Calculated properties

PBE run on FeMo2 (P-3m1), P-3m1 order with 50% unlike pairs (remark: doubtful: it includes the strain energy of another functional's geometry) finished: energy relative to the P-3m1 order with 67% unlike pairs = -17.59 meV/atom